F-43m BAs host with carbon incorporated at 1.56% of the arsenic lattice positions (5.7×10²⁰ cm⁻³), periodically doped with neutral impurities, r2SCAN cell parameters from before doping, excluding SOC | LAK on r²SCAN geometries (remark: not checked against measurements) | E$_{VBM}$ − E$_{F}$ of the pure host at equal hole concentration with a homogeneous compensating background charge: 0.249 eV
heavily sodium-doped ZnTe (F-43m, 1.1×10²¹ dopant atoms/cm³ on 6.25% of the zinc sites), periodically arranged neutral impurities, cell dimensions from r2SCAN+rVV10 for the undoped crystal, no spin-orbit interaction | HSE06 on r²SCAN geometries (remark: not checked against measurements) | rigid-band E$_{V}$ − E$_{F}$ of the undoped host at the same hole density: 0.255 eV | Fermi-level density of states N(E$_{F}$) for the same number of holes in rigid host bands: 6.8e+21 per eV per cm³
cubic BN (F-43m) with C on 6.25% of the N sites (5.3×10²¹ cm⁻³), periodic array of neutral dopants, at the undoped r2SCAN lattice, no spin-orbit coupling | HSE06 on r²SCAN geometries (remark: not checked against measurements; the Fermi level is uncertain) | valence band maximum relative to the Fermi level: 0.417 eV | ε$_{c}$ − ε$_{F}$: 5.687 eV
F-43m AlSb host with cadmium incorporated at 3.12% of the aluminum lattice positions (5.4×10²⁰ cm⁻³), periodically arranged neutral impurities, cell dimensions from r2SCAN+rVV10 for the undoped crystal, no spin-orbit interaction | r2SCAN (remark: not checked against measurements) | E$_{VBM}$ − E$_{F}$ of the pure host at equal hole concentration with a homogeneous compensating background charge: 0.174 eV
heavily germanium-doped BAs (F-43m, 2.3×10²¹ dopant atoms/cm³ on 6.25% of the arsenic sites), periodically doped with neutral impurities, r2SCAN cell parameters from before doping, excluding SOC | r2SCAN (remark: not checked against measurements) | E$_{VBM}$ − E$_{F}$ of the pure host at equal hole concentration with a homogeneous compensating background charge: 0.593 eV
ZnTe (F-43m) with Cu on 6.25% of the Zn sites (1.1×10²¹ cm⁻³), periodic array of neutral dopants, at the undoped r2SCAN+rVV10 lattice, no spin-orbit coupling | TASK on r²SCAN geometries (remark: not checked against measurements) | rigid-band E$_{V}$ − E$_{F}$ of the undoped host at the same hole density: 0.258 eV | Fermi-level density of states N(E$_{F}$) for the same number of holes in rigid host bands: 6.8e+21 per eV per cm³
F-43m GaAs host with calcium incorporated at 1.56% of the gallium lattice positions (3.4×10²⁰ cm⁻³), periodically doped with neutral impurities, r2SCAN cell parameters from before doping, excluding SOC | r2SCAN (remark: not checked against measurements) | valence band maximum relative to the Fermi level: 0.106 eV | ε$_{c}$ − ε$_{F}$: 1.018 eV
F-43m BAs host with magnesium incorporated at 1.56% of the boron lattice positions (5.7×10²⁰ cm⁻³), periodically doped with neutral impurities, r2SCAN cell parameters from before doping, excluding SOC | HSE06 on r²SCAN geometries (remark: not checked against measurements) | rigid-band E$_{V}$ − E$_{F}$ of the undoped host at the same hole density: 0.248 eV | Fermi-level density of states N(E$_{F}$) for the same number of holes in rigid host bands: 3.6e+21 per eV per cm³